| formula | symmetry | theory | density [g/cm³] | mean distance to the nearest neighbour [Å] | lattice constant a [Å] | lattice constant b [Å] | lattice constant c [Å] | β of the conventional cell [°] |
|---|---|---|---|---|---|---|---|---|
| Ba3HfZr2Sb6 | #12 | DFT (r2SCAN) | 6.389 | 3.087 | 7.579 | 13.13 | 8.251 | 107.8 |